Simulation summary

crystal, case, method, remark, "core-level W 4f7/2 binding energy (from the Fermi level, calibrated to one measured line) [eV]", core-level W 4f7/2 binding-energy shift (relative to the substrate's own line) [eV], initial-state part of the W 4f7/2 shift (relative to the substrate's own line) [eV], final-state (screening) part of the W 4f7/2 shift (relative to the substrate's own line) [eV]
adsorbate-free W (110) facet, "surface W atom (bonded to H and 10 W, and to 2 B of the adsorbate; 0.1 Å above the adsorbate-free surface's top heavy atom) beside reacted B2H6 (split into BH3 (on W), BH2 (on W) and H (on W)), adsorbate coverage of 0.88 per nm²", r2SCAN ΔSCF on r2SCAN+rVV10 geometries, "its lab check passed, but had no case like this; other products may be lower", 31.38, -0.02, 0.05, -0.07